DFT results

Task: estimate the r2SCAN result for Hf on the Ti site (13-fold site) in Ti4Rh3Co in #123 (substituted fraction x = 1/16).
Answer: lattice parameter a 2.993 angstrom, lattice parameter c 13.01 angstrom, average bond length at the dopant site (13 nearest neighbors) 2.809 angstrom and per-atom volume change ΔV/V_0 1.248 %